Computed values

Rh2BaF12 (No. 2), O_F (site 2 of 6), 1 in 24; HISS (remark: doubtful); computed largest energy gap near the Fermi level: 3.058 eV
In3PSb2 (No. 164), Ge_P, 1 in 4; EV93; N(E) within ~0.4 eV of EF: 0.499 states/eV per atom
Hg2AgBSe4(100) surface (No. 82), 11.5 Å film; PBEsol; computed smallest direct gap: 0.707 eV
Ba2EuReO6 (Fm-3m), (110) surface, 11.9 Å film; HSE06 (remark: not the ground state); maximum spin magnetic moment on a single atom: 6.625 μ_B